When the gas-phase reaction SnH3(OMe) → SnH2 + MeOH is calculated with CCSD(T)//PBE0-D3(BJ) (remark: not checked against measurements), the heat of reaction at 298 K (ΔH, negative if exothermic) is 87.5 kJ/mol. We ran scalar-relativistic r2SCAN on a free pair of neutral technetium and ruthenium atoms (lowest-energy state found, with respect to the isolated atoms) (remark: not checked against measurements) and found that its interaction energy at a separation of 0.3 Å is 11127.0 eV, its interaction energy at a separation of 0.35 Å is 7631.5 eV, its interaction energy at a separation of 0.4 Å is 5314.3 eV, its interaction energy at a separation of 0.45 Å is 3741.9 eV, its interaction energy at a separation of 0.5 Å is 2722.9 eV and its interaction energy at a separation of 0.6 Å is 1547.8 eV. We ran scalar-relativistic Hartree-Fock on a free pair of neutral indium and hafnium atoms (lowest-energy state found, separate α and β spatial orbitals) (remark: unlike r2SCAN's) and found that its difference between the numbers of majority- and minority-spin electrons at 0.6 Å is 5, its difference between the numbers of majority- and minority-spin electrons at 0.7 Å is 5, its difference between the numbers of majority- and minority-spin electrons at 0.8 Å is 5, its difference between the numbers of majority- and minority-spin electrons at 0.9 Å is 5, its difference between the numbers of majority- and minority-spin electrons at 1.5 Å is 5 and its difference between the numbers of majority- and minority-spin electrons at 1.6 Å is 5. We ran rev-vdW-DF2//r2SCAN+rVV10 on the reaction SiMe3(NMe2) → C5H14NSi* + H* (by C-H scission; SiMe3(NMe2) = (dimethylamino)trimethylsilane) on unpassivated (111)-oriented CoSi2 with a terminal Si-Co-Si trilayer (surface cell area 1.10 nm²) (remark: r2SCAN+rVV10 missed its lab check on barriers) and found that its Ea from the adsorbed state is 0.66 eV and its ΔETS (vs. separated reactants) is -0.25 eV. We ran optB88-vdW//r2SCAN+rVV10 on an inhibitor layer of acetic acid (bound by AcOH + OH* → C2H3O2* + H2O) on amorphous Ta2O5 with 4.7 OH per nm² (1.27 nm² cell) (remark: r2SCAN+rVV10 missed its lab check on layers' densities and losses; one patch of a glass that a learned potential made; the slab has a lower form) and found that its θ_sat, until sites run out or further molecules gain over 0.9 eV less than the first is 3.9 molecules per nm². When the reaction SiH3* → SiH2* + H* (decomposition of an adsorbed fragment; the group's H moves to a surface Si atom that is two bonds from its site) at two neighbouring atoms of a step's edge (Si-SiH3 and bare Si) on 4H-SiC(000-1) with single-bilayer steps and hydrogen passivation everywhere but the reaction site (2.62 nm² supercell) is calculated with RPBE//r2SCAN+rVV10 (remark: not checked against measurements), the energy of the products relative to the reactants is -0.01 eV. When the Cd_Si defect in diamond cubic silicon (charge +1, spin 3/2, about Td symmetry, nucleus: Si with 4 Si at 2.35 Å, 7.72 Å from the atom with the most spin, mean of 12 alike) is calculated with HSE (remark: the isotropic part lacks core polarization), the weakest principal silicon-29 hyperfine coupling is -0.75 MHz, the ²⁹Si hyperfine parameter A2 (principal values ordered by magnitude) is -0.88 MHz and the largest-magnitude principal value of the ²⁹Si hyperfine tensor is -3.17 MHz. When the reaction Ir(hfac)* + O* → Ir* + CF3C(O)2CHC(CF3)O* on Ir(111) (hfac: hexafluoroacetylacetonate) is calculated with r2SCAN+rVV10//rev-vdW-DF2 (remark: the same calculation in rev-vdW-DF2 missed its lab check; the saddle is only one stage's, and another may be higher; DFT didn't follow the whole path), the activation energy relative to the separately adsorbed reactants is 2.01 eV. When the gas-phase reaction Si(OMe)3(hfac) → Si(OMe)3 + hfac (hfac: hexafluoroacetylacetonato) is calculated with PBE0-D3(BJ) (remark: not checked against measurements), the bond dissociation enthalpy, ΔH_298 is 441.8 kJ/mol and the ΔrS(298 K, 1 bar) is 215 J/(mol K). We ran ωB97X-D3(BJ) on the transition state of the gas-phase addition MoO2Br2 + SiH2Cl2 → MoO(SiH2ClO)Br2Cl (singlet path) and found that its r_Si–Cl (breaking bond) is 2.36 angstrom, its Mayer bond order of the scissile silicon–chlorine bond is 0.58, its r(Mo–Cl) for the bond being formed is 2.47 angstrom, its MBO(Mo···Cl) for the bond being formed is 0.67, its r(Si–O) for the bond being formed is 1.83 angstrom and its MBO(Si···O) for the bond being formed is 0.66. When interstitial Cu in In3AlAs4 (P-43m) (an ordered alloy, with the pure elements as reservoirs) is calculated with r2SCAN+rVV10 with HSE06 band edges (remark: a lower state may be missing; not checked against measurements), the midgap formation energy is 0.96 eV and the energetically most favorable charge state, Fermi level halfway between VBM and CBM is 1 e. We ran scalar-relativistic r2SCAN on a free pair of neutral palladium and osmium atoms (for the lowest state found, signed by the polarity of the osmium end) and found that its dipole moment at R = 1.5 Å is 0.19 D, its dipole moment at R = 1.6 Å is 0.50 D, its dipole moment at R = 1.8 Å is -0.02 D, its dipole moment at R = 2 Å is -0.71 D and its dipole moment at R = 2.2 Å is -0.92 D. When a single W adatom on Mo(110) with Si in a quarter of its top layer is calculated with transition-state theory on PBEsol with r2SCAN+rVV10's prefactor (remark: not checked against measurements; the added element's arrangement is assumed; the prefactor is assumed, and may be tenfold off), the Γex per path for adatom exchange with a surface atom at 25 °C is 0.99 s⁻¹, the Γex per path for adatom exchange with a surface atom at 100 °C is 320 s⁻¹, the Γex per path for adatom exchange with a surface atom at 250 °C is 240000 s⁻¹ and the Γex per path for adatom exchange with a surface atom at 400 °C is 9.1e+06 s⁻¹. When α-cristobalite SiO2(101) with 4.9 F per nm², after adsorbing 1.2 HF per nm² (1.63 nm² cell) is calculated with r2SCAN+rVV10 (remark: a rebuilt layer, which a real surface needn't reach), the mean Bader charge on the unmodified surface, lifted O bonded to 2 added H is -1.68 e and the ⟨q_Bader⟩ after modification, lifted surface O bonded to 2 added H is -1.18 e. When Ir on Ag's site in Ag (Fm-3m) is calculated with r²SCAN, the Ω_rel (supercell size: 216 sites) is -4.5 Å^3, the shortest defect–Ag distance is 2.86 angstrom and the Bader charge of the Ir defect atom is -0.46 e. When a free-standing 0.82 nm diameter [100] nanowire of RhAl (Pm-3m) (12 atoms per repeat, as Al6Rh6, 300 K, current along the wire) is calculated with r²SCAN (remark: not checked against measurements), the ballistic conductance is 6.23 G₀, the specific ballistic conductance Gb/A is 0.908 ×10¹⁵ S/m², the specific ballistic conductance (G/A) divided by its bulk value is 1.94 and the bulk-normalized conductivity (CRTA, same τ as bulk) is 1.54. We ran GGA-PBEsol on a Mn adatom on Al(111) (remark: the same calculation in r2SCAN+rVV10 missed its lab check on barriers) and found that its hopping barrier along the easiest diffusion direction is 0.043 eV. When a surface Ru atom (bonded to H, 6 Al and 4 Ru; level with the adsorbate-free surface's top heavy atom; one of 2 alike) beside intact adsorbed Zr(NMe2)4 on pristine RuAl(110) (at a coverage of 1.00/nm²) is calculated with PBEsol ΔSCF on r2SCAN+rVV10 geometries (remark: its lab check passed, but had no case like this), the Ru 3d5/2 CLS relative to the substrate component is -0.10 eV. We ran ωB97M-V//ωB97X-D3(BJ) on the gas-phase dissociation nBu → C2H5 + C2H4 (parent molecule: butyl radical) (remark: not checked against measurements) and found that its BDE at 0 K is 0.94 eV. When the reaction Si-H + H2 → Si-H + H2 of one molecule with one Si-H bond in amorphous Si36N22C28H54 (SiCN:H, [H] = 39 at.%) (scission of one typical 1.48 Å bond, first shell of attacked Si: 1 H + 1 N + 2 C, of departing H: 1 Si) is calculated with rev-vdW-DF2 on r2SCAN+rVV10 geometries (remark: not checked against measurements; the glass is a bond-switching model), the relative energy ΔE of the reactant complex (free gas + empty glass = 0) is -0.15 eV. When the Be_C defect in carbon (C) (Fd-3m) (M_tot = 2 μ_B at q = 0, M_tot = 1 μ_B at q = -1) is calculated with HSE (remark: the spin is unsure), the (0/-1) CTL above the VBM is 1.05 eV and the (0/-1) CTL below the CBM is 4.24 eV. When an ordered monolayer of the carboxylic acid C7HF5O2 (R-COOH → RCOO* + ½ H2, R = pentafluorophenyl) on clean copper (111) surface is calculated with r2SCAN+rVV10 on rev-vdW-DF2 geometries (remark: not checked against measurements; a small difference, which magnifies errors), the ΔE per added molecule (2.60 → 3.04 molecules/nm², ΔE < 0 favorable) is -2.2 eV and the ΔE per added molecule (3.04 → 3.64 molecules/nm², ΔE < 0 favorable) is -1.8 eV. We ran ωB97X-D3(BJ) on gaseous BH(OMe)⁻ (singlet, anion of: hydrido(methoxo)boron) and found that its B–H distance (center to ligand) is 1.250 angstrom, its distance between B and O is 1.402 angstrom and its H–B–O angle is 104 deg. When BF3 adsorption complex on hydroxylated rutile SnO2(110) (4.7 terminal OH/nm², 4.7 bridging OH/nm²) (adsorbed as the whole molecule, 0.78 per square nanometre) is calculated with ωB97M-V//r2SCAN+rVV10 (remark: not checked against measurements; depends on the slab's thickness; a bond of the surface opens), the E_slab+ads − E_slab − E_ads,free is -1.34 eV. We ran r²SCAN on a Ga atom (bonded to 4 O; 2.80 Å from the defect) at an O vacancy holding two H (charge +2; as one H on metal and a hydroxyl; the missing O was bonded to 2 In and 2 Zn; nearest metals Zn at 1.9 Å, In at 2.2 Å, In at 2.2 Å, Zn at 2.6 Å and Zn at 3.5 Å) in amorphous InGaZnO_x (In/Ga/Zn molar ratio 2/1/1) (remark: not checked against measurements; a learned potential made the glass; without the cell's charged background, about 0.2 eV higher per unit of positive charge; with the core hole its sign may differ) and found that its initial-state Ga 1s core-level binding energy shift relative to the Ga average in the defect-free film is 0.28 eV and its Ga 1s binding energy shift without final-state effects, relative to the same atom in the absence of the defect is 0.03 eV. When the Pb_W defect in 2H-tungsten disulfide is calculated with HSE (remark: a lower state may be missing), the highest stable charge state is 0.00 e. When Ag on In's site in ZnInGaO4 (R3m) (in the growth that favours it most, with chemical potentials relative to the elements of 0 eV for Ag and -2.98 eV for In) is calculated with r2SCAN with HSE06 band edges (remark: not checked against measurements), the defect formation energy of the +2 charge state for EF at the valence band edge is 0.46 eV, the defect formation energy of the +1 charge state for EF at the valence band edge is 1.05 eV, the defect formation energy of the 0 charge state for EF at the valence band edge is 2.12 eV, the defect formation energy of the -1 charge state for EF at the valence band edge is 4.23 eV, the defect formation energy of the -2 charge state for EF at the valence band edge is 7.16 eV and the midgap formation energy is 2.12 eV. We ran ωB97M-V//ωB97X-D3(BJ) on the gas-phase dissociative ionization e⁻ + Mg(CF3)Cl → MgCl⁺ + CF3 + 2 e⁻ (remark: not checked against measurements) and found that its thermodynamic energy threshold E_thr at 0 K is 10.54 eV. We ran LAK + Boltzmann transport with a constant mean free path on Mo2SbS2 (P21/m) (geometry optimized at the r²SCAN level, axis convention b < a < c) (remark: the same calculation in r2SCAN missed its lab check; so anisotropic that a polycrystal's value can lie far from the mean) and found that its apparent carrier density 1/(e·abs(⟨RH⟩)) at 295 K is 1.44 ×10²² cm⁻³ and its μH(295 K) per nm of mean free path is 1.54 cm2/V·s. We ran HSE06 on r2SCAN geometries on the P6₃mc phase of GaN with 2.08% of its nitrogen atoms replaced by sulfur (9.2×10²⁰ cm⁻³) (periodic charge-neutral doping, pristine r2SCAN lattice constants, SOC not included) (remark: not checked against measurements) and found that its number of conduction electrons per impurity atom is 1 and its calculated undoped host band gap is 3.197 eV. We ran DD-r2SCAN on S on O's site in α-Al2O3 (R-3c) (net spin 1 μB at charge +3 and 0 μB at charge +2, in a metastable form at charge +2) (remark: it has rearranged away from the named sites; one charge is never the lowest (negative U); one vibration describes it poorly; other motions may carry the capture; the carrier changes its orbital on the way; such barriers missed their lab check, and real ones can be far lower) and found that its ΔEb for h⁺ capture (Marcus), initial charge state +2 is 0.01 eV. We ran PBEsol on r2SCAN+rVV10 geometries on perovskite-phase SrHfO3 with 1 strontium substituted for hafnium and 1 oxygen vacancy for every 8 formula units (zero-stress geometry in P1, lowest-energy atomic arrangement found, axes chosen so that apc ≤ bpc ≤ cpc) (remark: not checked against measurements) and found that its mean Born effective charge Z*aa of Sr is 2.58 e, its bb component of the Born effective charge tensor averaged over Sr sites is 2.51 e, its mean Z*cc(Sr) is 2.52 e, its mean Born effective charge Z*aa of Hf is 5.22 e, its bb component of the Born effective charge tensor averaged over Hf sites is 5.46 e and its mean Z*cc(Hf) is 5.45 e.